Relaxed structures from a DFT study of interstitial H near the interface of SiO2 on relaxed Si0.25Ge0.75(001)

They can include metastable forms and reference structures, such as a clean host or a free molecule. Learned potentials proposed many of the starting structures, and made any amorphous part.

A periodic cell (Ge70H5O72Si66, net moment 1 μB), relaxed in HSE06:
213
Lattice="11.2212 0 0 0 11.2212 0 0.0683 0.5976 30.4881" pbc="T T T"
O 10.569 5.557 0.115
O 11.131 0.307 0.378
Ge 6.673 1.17 0.502
Ge 1.665 7.416 0.486
O 5.372 9.295 0.47
O 3.579 11.118 0.461
Si 4.795 4.823 0.737
Si 6.678 6.38 0.746
Si 0.964 1.478 0.815
Si 10.079 10.364 0.843
Si 9.628 4.494 0.903
Si 5.881 8.372 1.727
Si 2.76 0.381 1.826
Ge 5.675 2.934 1.936
Ge 2.905 5.82 1.883
Ge 8.34 0.189 2.039
Ge 0.105 8.642 1.97
Ge 11.054 3.038 2.113
Ge 8.314 5.756 2.339
Ge 4.172 1.611 3.335
Ge 1.459 4.41 3.339
Ge 4.297 7.271 3.293
Ge 7.048 9.822 3.331
Ge 1.584 10.031 3.322
Ge 9.866 7.28 3.43
Ge 9.71 1.6 3.524
Ge 7.015 4.191 3.598
Ge 5.589 0.092 4.689
Ge 0.041 0.143 4.75
Si 2.834 3.016 4.763
Ge 0.036 5.793 4.78
Ge 5.573 5.753 4.793
Si 2.921 8.634 4.753
Si 8.483 8.621 4.832
Si 8.445 2.947 5
Ge 1.442 1.605 6.136
Ge 1.478 7.233 6.128
Ge 7.068 7.176 6.146
Ge 6.998 1.492 6.193
Si 4.18 4.373 6.178
Si 9.869 4.395 6.205
Si 4.236 9.985 6.161
Si 9.861 9.99 6.175
Ge 2.856 0.172 7.549
Ge 5.643 8.607 7.54
Ge 0.043 3.004 7.569
Ge 5.595 2.971 7.555
Ge 2.828 5.785 7.567
Ge 8.469 5.777 7.58
Ge 0.035 8.607 7.563
Ge 8.469 11.355 7.584
Ge 4.212 1.592 9.021
Ge 9.846 1.603 8.981
Ge 7.061 4.344 8.982
Ge 1.454 4.373 9.017
Ge 4.233 7.212 8.973
Ge 9.839 7.211 9.011
Ge 1.462 9.989 8.999
Ge 7.06 9.961 9.006
Si 2.864 3.013 10.418
Si 8.478 2.986 10.384
Ge 5.625 5.769 10.367
Ge 11.224 5.753 10.408
Si 2.87 8.603 10.386
Si 8.444 8.602 10.403
Ge 0.035 11.413 10.392
Ge 5.649 11.391 10.412
Ge 1.467 7.174 11.749
Si 9.815 10.013 11.711
Ge 1.465 1.629 11.802
Ge 7.096 1.617 11.796
Si 9.826 4.342 11.782
Si 4.25 4.387 11.775
Ge 7.038 7.183 11.774
Si 4.245 9.975 11.759
Ge 11.204 8.609 13.032
Ge 2.912 11.405 13.149
Ge 11.239 3.022 13.227
Ge 5.7 3.083 13.184
Ge 2.848 5.736 13.194
Ge 8.435 5.732 13.159
Ge 5.595 8.579 13.186
Ge 8.502 11.389 13.188
Ge 1.401 9.975 14.42
Ge 9.849 7.176 14.482
Ge 4.342 1.635 14.563
Ge 4.152 7.198 14.644
Ge 7.098 9.928 14.565
Ge 9.851 1.616 14.665
Ge 1.467 4.36 14.711
Ge 7.058 4.461 14.748
Si 8.518 8.54 15.924
Si 2.677 8.62 15.917
Ge 5.738 11.368 15.949
Si 2.891 2.889 16.046
Ge 0.115 5.994 15.988
Ge 0.098 11.358 15.958
Si 8.459 2.983 16.088
Ge 5.573 5.916 16.149
Ge 3.788 10.39 17.012
Si 2.061 0.872 17.121
Si 10.316 9.524 17.106
Si 7.162 1.49 17.324
Si 0.86 7.902 17.26
Si 4.271 4.297 17.395
Si 7.098 7.346 17.413
H 11.242 3.956 17.472
Ge 9.816 3.705 17.977
O 8.294 0.75 18.281
O 7.825 6.203 18.303
Si 5.561 2.676 18.542
O 3.31 5.058 18.53
O 6.52 8.471 18.473
H 4.014 10.037 18.479
O 9.889 9.911 18.651
O 1.889 0.806 18.778
H 9.965 2.492 18.892
O 1.034 7.719 18.904
O 4.374 1.659 19.044
Si 8.891 5.485 19.277
Si 8.966 11.01 19.39
Si 2.918 1.604 19.739
O 0.894 5.239 19.652
O 9.955 6.622 19.743
Si 2.368 4.62 19.773
O 2.228 3.041 19.857
O 6.326 3.228 19.86
Si 0.328 6.72 19.965
Si 6.641 9.082 19.967
O 7.712 10.275 20.099
O 9.919 0.568 20.47
O 5.192 9.63 20.472
O 8.119 4.949 20.608
Si 6.697 4.287 21.004
O 7.1 7.929 21.019
O 5.524 5.392 21.062
O 3.159 1.013 21.205
O 2.946 5.101 21.189
O 3.926 7.491 21.298
O 0.642 7.151 21.487
Si 4.179 5.958 21.733
Si 4.397 8.972 21.731
Si 10.535 11.443 21.941
O 3.119 9.834 22.186
O 10.038 9.934 22.191
O 0.925 11.435 22.17
O 6.807 3.473 22.38
Si 2.532 11.338 22.378
Si 6.9 7.961 22.626
O 5.513 8.776 22.916
O 9.896 1.229 23.023
Si 0.474 6.887 23.069
O 6.847 6.455 23.188
O 4.18 5.813 23.339
O 10.986 5.471 23.381
O 8.118 8.654 23.374
Si 9.634 9.121 23.509
O 10.718 7.973 23.729
O 3.058 0.63 23.821
O 1.892 6.977 23.82
Si 6.544 3.024 23.901
O 5.178 2.187 24.048
Si 9.315 1.938 24.348
O 7.707 1.996 24.334
O 9.854 3.435 24.373
Si 3.172 6.293 24.51
Si 10.11 4.98 24.648
Si 7.135 5.891 24.679
O 6.533 4.387 24.797
O 8.735 5.804 24.842
O 9.632 10.037 24.802
Si 4.061 1.361 24.869
O 2.773 5.002 25.373
O 3.899 7.377 25.456
O 9.779 1.193 25.708
O 3.192 2.434 25.693
O 6.489 6.955 25.73
O 4.734 11.561 25.948
O 10.944 5.152 26.012
Si 10.194 10.886 26.011
O 0.586 10.757 26.12
Si 3.208 3.863 26.419
Si 5.158 7.577 26.453
O 5.194 9.144 26.874
O 4.638 4.183 27.093
Si 4.487 10.571 27.221
O 9.556 10.289 27.372
O 2.88 10.429 27.379
Si 1.397 11.017 27.502
O 2.172 3.825 27.629
Si 10.711 5.079 27.598
O 1.292 1.369 27.802
O 4.974 6.705 27.802
O 9.211 5.582 27.961
O 10.925 3.557 28.15
Si 5.219 5.16 28.234
O 0.563 6.092 28.278
Si 1.153 2.855 28.388
O 6.783 4.766 28.352
Si 10.281 9.746 28.709
O 0.617 10.223 28.677
O 5.019 11.152 28.657
O 10.328 8.15 28.883
Si 8.055 5.435 29.077
Si 0.166 7.075 29.507
H 7.429 2.318 29.745
O 4.511 4.969 29.673
O 7.522 6.833 29.75
O 1.541 2.822 29.947
O 9.485 10.383 29.954
O 8.655 4.482 30.262
Si 5.093 11.332 30.292
H 2.737 9.032 30.433

A periodic cell (Ge70H5O72Si66, charge -1), relaxed in HSE06:
213
Lattice="11.2212 0 0 0 11.2212 0 0.0683 0.5976 30.4881" pbc="T T T"
O 10.563 5.574 0.101
O 11.142 0.297 0.357
O 5.39 9.29 0.441
O 3.595 11.111 0.431
Ge 6.689 1.165 0.482
Ge 1.678 7.412 0.477
Si 4.81 4.823 0.713
Si 6.694 6.379 0.73
Si 0.98 1.468 0.781
Si 10.094 10.352 0.83
Si 9.638 4.494 0.886
Si 5.893 8.37 1.706
Si 2.775 0.372 1.799
Ge 5.685 2.929 1.912
Ge 2.92 5.813 1.868
Ge 8.353 0.182 2.021
Ge 0.117 8.634 1.962
Ge 11.072 3.033 2.081
Ge 8.323 5.748 2.326
Ge 4.184 1.602 3.313
Ge 1.471 4.401 3.322
Ge 4.312 7.268 3.274
Ge 7.059 9.815 3.314
Ge 1.6 10.027 3.304
Ge 9.877 7.269 3.421
Ge 9.727 1.596 3.499
Ge 7.023 4.182 3.579
Ge 0.054 0.137 4.731
Si 2.844 3.004 4.744
Si 2.933 8.626 4.737
Ge 5.6 11.306 4.676
Ge 5.583 5.746 4.776
Ge 0.047 5.78 4.771
Si 8.492 8.612 4.818
Si 8.456 2.937 4.977
Ge 1.454 1.595 6.122
Ge 1.491 7.224 6.114
Ge 7.078 7.165 6.132
Si 4.246 9.975 6.148
Ge 7.012 1.486 6.179
Si 4.191 4.363 6.157
Si 9.876 4.378 6.193
Si 9.873 9.982 6.157
Ge 2.863 0.16 7.537
Ge 5.606 2.965 7.541
Ge 0.046 8.599 7.549
Ge 5.651 8.594 7.528
Ge 0.048 2.984 7.559
Ge 2.84 5.771 7.551
Ge 8.477 5.765 7.569
Ge 8.483 11.345 7.569
Ge 4.22 1.586 9.004
Ge 9.861 1.577 8.984
Ge 7.068 4.336 8.977
Ge 1.459 4.36 8.995
Ge 4.242 7.197 8.964
Ge 9.849 7.2 8.996
Ge 1.472 9.976 8.994
Ge 7.072 9.951 8.987
Si 2.86 2.999 10.399
Si 8.493 2.974 10.372
Ge 11.237 5.744 10.389
Ge 5.628 5.758 10.369
Si 2.878 8.587 10.38
Si 8.454 8.592 10.387
Ge 0.046 11.383 10.41
Ge 5.659 11.38 10.386
Ge 1.471 7.16 11.745
Si 4.258 9.968 11.738
Si 9.826 9.969 11.732
Ge 1.481 1.614 11.807
Ge 7.102 1.603 11.77
Si 9.85 4.33 11.765
Si 4.229 4.376 11.761
Ge 7.049 7.188 11.764
Ge 5.67 3.044 13.139
Ge 8.448 5.722 13.124
Ge 11.202 8.55 13.076
Ge 2.942 11.39 13.148
Ge 0.052 3.031 13.228
Ge 2.835 5.722 13.199
Ge 5.608 8.592 13.18
Ge 8.504 11.378 13.173
Ge 1.414 9.962 14.411
Ge 9.854 7.095 14.538
Ge 4.332 1.641 14.583
Ge 9.856 1.613 14.632
Ge 7.011 4.463 14.647
Ge 4.151 7.211 14.617
Ge 7.113 9.937 14.579
Ge 1.522 4.317 14.755
Si 8.551 8.547 15.925
Si 2.677 8.611 15.932
Ge 0.13 11.375 15.931
Si 8.426 3.03 15.981
Ge 5.766 11.397 15.975
Si 3.048 2.985 16.124
Ge 0.053 5.819 16.099
Ge 5.587 5.93 16.084
Si 2.085 0.979 17.05
Ge 3.763 10.431 17.01
Si 10.351 9.546 17.091
Si 7.164 1.606 17.349
Si 0.842 7.818 17.262
Si 7.062 7.405 17.376
Ge 9.912 4.238 17.463
Si 4.387 4.674 17.762
H 10.916 3.187 17.965
O 8.347 0.948 18.326
O 7.723 6.272 18.334
O 2.8 4.786 18.366
O 6.509 8.556 18.437
H 3.97 10.098 18.488
Si 5.529 2.79 18.582
O 9.895 10.012 18.609
O 1.833 0.917 18.706
H 4.882 5.731 18.736
O 1.026 7.598 18.906
O 4.271 1.805 18.973
Si 8.865 5.534 19.194
Si 8.99 11.113 19.366
Si 2.862 1.625 19.731
Si 2.174 4.531 19.821
O 9.875 6.688 19.758
O 0.691 5.156 19.876
Si 6.663 9.147 19.933
O 6.313 3.047 19.995
Si 0.249 6.706 20.01
O 7.729 10.351 20.046
O 2.113 2.974 20.179
O 9.958 0.621 20.473
O 8.162 4.835 20.484
O 5.223 9.685 20.483
Si 6.77 4.195 21.008
O 2.982 5.183 21.045
O 7.137 7.99 20.989
O 3.216 0.846 21.089
O 5.603 5.298 21.133
O 4.064 7.486 21.273
O 0.592 7.245 21.496
Si 4.235 5.933 21.669
Si 4.453 8.98 21.729
Si 10.575 11.476 21.932
O 3.139 9.771 22.222
O 10.067 9.969 22.188
O 0.967 11.441 22.169
Si 2.577 11.296 22.334
O 7.01 3.467 22.424
Si 6.941 7.987 22.595
O 5.571 8.816 22.919
O 9.943 1.252 23.032
Si 0.489 6.956 23.074
O 6.867 6.483 23.168
O 4.164 5.773 23.282
O 11.003 5.537 23.375
O 8.173 8.639 23.356
Si 9.665 9.164 23.509
O 3.132 0.649 23.75
O 1.924 7.011 23.794
O 10.775 8.05 23.788
Si 6.631 3.032 23.92
O 5.263 2.186 24.021
O 7.779 2.018 24.429
Si 9.388 1.965 24.364
O 9.922 3.464 24.358
Si 3.198 6.297 24.46
Si 10.143 5.014 24.634
Si 7.161 5.912 24.653
Si 4.116 1.374 24.814
O 6.554 4.41 24.793
O 8.759 5.817 24.826
O 9.599 10.103 24.789
O 2.785 5.029 25.357
O 3.951 7.376 25.396
O 3.239 2.457 25.621
O 9.893 1.232 25.72
O 6.533 6.972 25.718
O 4.755 11.575 25.92
O 10.972 5.188 26.002
Si 10.229 10.902 25.998
O 0.616 10.704 26.094
Si 3.232 3.872 26.375
Si 5.188 7.585 26.413
O 5.22 9.153 26.839
O 4.654 4.191 27.067
Si 4.515 10.579 27.187
O 9.587 10.311 27.362
O 2.911 10.423 27.354
Si 1.424 10.998 27.471
O 2.192 3.801 27.583
Si 10.734 5.079 27.583
O 1.304 1.355 27.743
O 4.987 6.715 27.765
O 9.234 5.581 27.948
O 10.944 3.548 28.111
Si 5.234 5.172 28.204
Si 1.169 2.838 28.342
O 6.798 4.777 28.327
O 0.59 6.073 28.284
O 5.045 11.154 28.628
Si 10.312 9.746 28.69
O 0.649 10.223 28.662
O 10.361 8.148 28.84
Si 8.071 5.439 29.058
Si 0.184 7.074 29.495
O 4.525 4.984 29.643
H 7.445 2.311 29.723
O 7.54 6.835 29.732
O 1.555 2.793 29.9
O 9.51 10.363 29.939
O 8.667 4.481 30.241
Si 5.112 11.328 30.266
H 2.748 9.026 30.418

A periodic cell (Ge70H5O72Si66, charge -1), relaxed in HSE06:
213
Lattice="11.2212 0 0 0 11.2212 0 0.0683 0.5976 30.4881" pbc="T T T"
O 10.56 5.574 0.113
O 11.142 0.316 0.362
Ge 6.676 1.173 0.501
Ge 1.671 7.419 0.493
O 5.379 9.292 0.455
O 3.583 11.113 0.454
Si 4.802 4.828 0.729
Si 6.687 6.381 0.742
Si 0.977 1.482 0.811
Si 10.089 10.371 0.829
Si 9.634 4.497 0.903
Si 5.884 8.372 1.719
Si 2.764 0.375 1.823
Ge 5.671 2.935 1.931
Ge 2.91 5.817 1.882
Ge 8.345 0.187 2.03
Ge 0.102 8.645 1.967
Ge 11.059 3.038 2.108
Ge 8.313 5.751 2.34
Ge 4.17 1.608 3.331
Ge 1.46 4.408 3.338
Ge 4.3 7.271 3.287
Ge 7.048 9.821 3.324
Ge 1.582 10.03 3.32
Ge 9.864 7.278 3.43
Ge 9.71 1.598 3.517
Ge 7.009 4.188 3.595
Ge 0.035 0.139 4.749
Si 2.915 8.627 4.748
Ge 5.585 11.309 4.686
Si 2.827 3.008 4.761
Ge 5.567 5.749 4.792
Ge 0.031 5.787 4.78
Si 8.475 8.615 4.83
Si 8.437 2.939 4.992
Ge 1.434 1.598 6.137
Ge 1.473 7.227 6.126
Ge 7.06 7.17 6.146
Ge 6.99 1.487 6.191
Si 4.172 4.366 6.174
Si 9.858 4.383 6.201
Si 4.228 9.978 6.156
Si 9.852 9.983 6.173
Ge 2.843 0.159 7.547
Ge 5.629 8.598 7.54
Ge 0.023 2.986 7.57
Ge 5.583 2.963 7.555
Ge 2.817 5.774 7.566
Ge 8.458 5.765 7.579
Ge 0.024 8.597 7.562
Ge 8.455 11.344 7.582
Ge 4.199 1.579 9.017
Ge 9.83 1.58 8.989
Ge 7.047 4.337 8.985
Ge 1.433 4.362 9.006
Ge 4.22 7.2 8.976
Ge 9.827 7.198 9.009
Ge 1.448 9.977 9.003
Ge 7.044 9.953 9.005
Si 2.833 2.995 10.401
Si 8.457 2.969 10.382
Ge 11.21 5.739 10.408
Ge 5.611 5.761 10.375
Si 2.854 8.589 10.39
Si 8.427 8.587 10.397
Ge 5.63 11.378 10.414
Ge 11.231 11.38 10.409
Si 9.791 9.97 11.736
Ge 1.446 1.607 11.796
Ge 7.076 1.604 11.798
Si 9.809 4.323 11.776
Si 4.215 4.367 11.753
Ge 1.448 7.161 11.754
Ge 7.021 7.191 11.782
Si 4.227 9.959 11.764
Ge 8.412 5.717 13.142
Ge 11.17 8.554 13.073
Ge 2.894 11.392 13.149
Ge 5.623 3.039 13.162
Ge 11.219 2.996 13.219
Ge 2.835 5.717 13.185
Ge 5.6 8.6 13.212
Ge 8.457 11.35 13.193
Ge 1.379 9.955 14.417
Ge 9.82 7.108 14.535
Ge 4.351 1.554 14.589
Ge 9.822 1.578 14.646
Ge 4.138 7.192 14.626
Ge 7.021 10 14.648
Ge 1.453 4.341 14.691
Ge 6.987 4.444 14.674
Si 2.681 8.616 15.909
Si 8.498 8.56 15.909
Si 2.87 2.852 15.994
Si 8.461 3.054 15.978
Ge 0.069 11.328 15.967
Ge 5.863 0.341 16.15
Ge 0.062 5.859 16.07
Ge 5.567 5.911 16.125
Ge 3.833 10.396 16.955
Si 2.054 0.835 17.092
Si 10.337 9.456 17.109
Si 0.875 7.821 17.23
Si 4.274 4.248 17.322
Ge 9.976 4.271 17.401
Si 7.074 7.393 17.4
Si 7.648 1.955 17.853
H 10.978 3.21 17.893
O 8.512 0.564 18.119
O 7.801 6.301 18.343
H 3.929 10.002 18.435
O 3.341 5.051 18.462
O 6.496 8.527 18.458
Si 5.544 2.651 18.555
O 9.987 9.76 18.702
O 1.871 0.801 18.756
O 4.388 1.53 18.896
H 8.357 2.75 18.928
O 1.019 7.646 18.884
Si 8.898 5.467 19.178
Si 9.089 10.932 19.357
Si 2.97 1.557 19.669
Si 2.444 4.602 19.73
O 0.946 5.177 19.65
O 2.355 3.023 19.83
O 9.963 6.518 19.831
Si 6.671 9.135 19.945
O 5.859 3.293 20.027
Si 0.345 6.647 19.961
O 7.773 10.306 20.072
O 10.013 0.547 20.426
O 8.082 4.772 20.411
O 5.238 9.695 20.49
Si 6.638 4.313 20.973
O 7.136 7.981 21.001
O 3.232 0.986 21.146
O 3.049 5.112 21.129
O 5.638 5.575 21.118
O 3.912 7.551 21.262
O 0.7 7.099 21.474
Si 4.219 6.029 21.702
Si 4.423 9.011 21.718
Si 10.599 11.463 21.911
O 3.149 9.859 22.209
O 10.141 9.944 22.177
O 0.983 11.504 22.168
O 6.85 3.55 22.377
Si 2.588 11.376 22.351
Si 6.935 8.006 22.604
O 5.525 8.77 22.909
O 9.914 1.234 22.985
Si 0.501 6.871 23.052
O 6.948 6.515 23.204
O 4.191 5.881 23.313
O 8.127 8.77 23.332
O 11.053 5.441 23.395
Si 9.671 9.133 23.471
O 10.682 7.921 23.671
O 3.114 0.687 23.791
O 1.897 7.022 23.843
Si 6.582 3.078 23.885
O 5.216 2.245 24.055
Si 9.341 1.942 24.315
O 7.735 2.031 24.304
O 9.901 3.429 24.378
Si 3.195 6.335 24.498
Si 10.162 4.972 24.656
Si 7.198 5.928 24.685
O 6.575 4.431 24.798
O 9.716 10.009 24.79
Si 4.099 1.404 24.856
O 8.795 5.808 24.865
O 2.804 5.033 25.357
O 3.936 7.401 25.456
O 9.79 1.182 25.673
O 3.215 2.462 25.686
O 6.539 6.986 25.738
O 4.759 11.595 25.939
O 10.99 5.139 26.025
Si 10.235 10.889 25.989
O 0.628 10.789 26.113
Si 3.227 3.894 26.406
Si 5.199 7.603 26.445
O 5.234 9.173 26.863
O 4.656 4.214 27.081
Si 4.518 10.596 27.207
O 9.594 10.297 27.352
O 2.913 10.439 27.368
Si 1.433 11.033 27.498
O 2.192 3.847 27.619
Si 10.737 5.076 27.608
O 1.34 1.383 27.808
O 5.01 6.733 27.798
O 9.235 5.58 27.961
O 10.952 3.556 28.164
Si 5.24 5.184 28.225
O 6.801 4.776 28.344
O 0.583 6.092 28.292
Si 1.189 2.869 28.391
O 5.041 11.172 28.65
Si 10.311 9.756 28.694
O 0.647 10.234 28.666
O 10.354 8.16 28.866
Si 8.074 5.439 29.074
Si 0.178 7.082 29.511
H 7.425 2.319 29.739
O 4.524 4.989 29.658
O 7.539 6.835 29.747
O 1.574 2.832 29.95
O 9.506 10.393 29.932
O 8.667 4.481 30.257
Si 5.102 11.335 30.289
H 2.74 9.032 30.432
